Calculated properties

Crystal & System & Theory & Average DOS within approximately ±0.2 eV of the Fermi level [states/eV per atom] \\
\hline
CaLi2 & slab model of the (10-10) surface, thickness of about 11 Å, with substitution of the outermost Ca by Sr & BLYP & 0.791 \\